Calculated properties

ordered Na0.75Li0.25N3 (space group C2/m) / BLYP+D3 / conduction-band effective mass 1.12 m_e
MoV2Nb (space group P4/mmm) / optB88-vdW / average DOS within approximately ±0.2 eV of the Fermi level 1.290 states/eV per atom / average electron speed at the Fermi level 3.953 10⁵ m/s
CrCaF5 (space group C2/m), substitutional iron on the chromium site (Fe_Cr) (site 1 of 2), 1 out of 4 / DFT (PBEsol) / net spin magnetization integrated over the cell 2 μ_B / maximum local spin moment 4.057 μ_B
CuAu8Ge2 (space group C2/m), neutral nitrogen interstitial (N_i), supercell of 33 atoms / hybrid DFT (HSE06) / average DOS within approximately ±0.4 eV of the Fermi level 0.248 states/eV per atom
Ga7P3As4 (space group R3m), neutral antisite arsenic on the gallium sublattice (As_Ga) (site 1 of 7), relative to the pure elements, supercell of 42 atoms / DFT (LDA) (remark: doubtful: it includes the strain energy of another functional's geometry) / defect formation energy 2.1 eV
B6P2AsSb3 (space group P3m1), neutral antisite boron on the antimony sublattice (B_Sb) (site 2 of 3), supercell of 48 atoms / DFT (r2SCAN) / computed maximum bandgap in the neighbourhood of the Fermi energy 0.299 eV / computed ε(lowest unoccupied) − ε(highest occupied) 0.000 eV
PtY2As2 (space group P63mc), (10-10) face, 14.7 Å thick layer / DFT (r2SCAN) / average DOS within approximately ±0.2 eV of the Fermi level 0.201 states/eV per atom
Zn7Ag5La (space group C2), (100) face, 4.6 Å thick layer / DFT (PBEsol) / electron work function 4.2 eV
Zr4N (space group Pm-3m), S substituting for N, 1 in 8 / OFR2 (remark: doubtful: it includes the strain energy of another functional's geometry) / substitution energy 0.8 eV
Zn5CuAg4 (space group P4/mmm), (110) face, 4.2 Å thick layer / HISS / computed band gap Eg 0.0 eV
CsCO3 (space group R-3c), neutral vacant cesium site (Va_Cs), relative to the pure elements, supercell of 40 atoms / DFT (LDA) (remark: doubtful: it includes the strain energy of another functional's geometry) / defect formation energy 4.3 eV
Co6Ti7 (space group R-3m), (10-11) face, 8.3 Å thick layer / vdW-DF-C09 / computed band gap Eg 0.0 eV
GaPdMg (space group P-62m) / PET-OMAD-S (machine-learned potential) / bulk modulus B0 91 GPa
CaTlTeI (space group R3m), sheet, 2 layers / r²SCAN+rVV10 / cleaving energy 0.5 J/m²
YGaGe (space group P3m1) / DFT (PBEsol) / average DOS within approximately ±0.2 eV of the Fermi level 0.139 states/eV per atom / G_VRH 46.35 GPa / isotropic Young's modulus in the Voigt–Reuss–Hill (VRH) scheme 115.8 GPa / elastic stiffness constant C11 159.6 GPa / elastic stiffness constant C12 61.46 GPa / elastic stiffness constant C13 51.92 GPa
TiSiC2 (space group P63mc), substitutional zirconium on the titanium site (Zr_Ti), 1 out of 8 / hybrid DFT (HSE06) / computed maximum bandgap in the neighbourhood of the Fermi energy 1.857 eV / computed ε(lowest unoccupied) − ε(highest occupied) 1.857 eV